At the HSE06+SOC level, HgCdTe2 [P3m1] shows a thermoelectric power of the undoped crystal parallel to the a axis at room temperature of -453 μV K⁻¹, a thermoelectric power of the undoped crystal parallel to the a axis at 600 K of -242 μV K⁻¹, a thermoelectric power of the undoped crystal parallel to the a axis at 900 K of -169 μV K⁻¹, a Seebeck coefficient Sc of the undoped material at room temperature of -525 μV K⁻¹, a Seebeck coefficient Sc of the undoped material at 600 K of -258 μV K⁻¹ and a Seebeck coefficient Sc of the undoped material at 900 K of -177 μV K⁻¹.
According to r2SCAN+SOC, tetragonal Ag₅(PO₄)Te [P4/nmm] (remark: The undoped crystal's own electrons and holes change the coefficient by 10 μV/K or more up to 10¹⁹ per cm³ at 900 K, and the second set's often at heavier doping and lower temperature too. Those values hang on the gap, and on giving electrons and holes the same relaxation time. r2SCAN usually makes a gap too narrow. HSE06 gives these bands a gap of 1.37 eV) has an a-axis electrical conductivity per relaxation time σ/τ of the undoped material at 600 K of 0.0058 ×10¹⁸ per Ω m s, an a-axis electrical conductivity per relaxation time σ/τ of the undoped material at 900 K of 0.11 ×10¹⁸ per Ω m s, a σc/τ (undoped, 600 K) of 0.0047 ×10¹⁸ per Ω m s and a σc/τ (undoped, 900 K) of 0.088 ×10¹⁸ per Ω m s.
According to r2SCAN+rVV10, K6CoSe4 [P63mc] has a maximum phonon wavenumber of 215 cm⁻¹, a highest zone-centre LO frequency of 215 cm⁻¹, a DOS-weighted average phonon frequency ωav of 117 cm⁻¹, a first-moment Debye temperature of 225 K, a maximum phonon gap width Δω_max of 11 cm⁻¹ and a zero-point energy of 21.8 meV atom⁻¹.
At the r2SCAN+rVV10 level, monoclinic Sr₂SiTe₂S₂ [P2₁/m] (at 300 K) shows a κ_lat of 1.1 W/mK, an isotopically pure κph of 1.1 W/mK, a lattice thermal conductivity κL for 100 nm grains of 0.85 W/mK, a lattice thermal diffusivity of 0.82 mm²/s, a CV of 1.35 MJ/(m³ K) and a heat-capacity-weighted anharmonic linewidth-to-frequency ratio in percent of 3.1.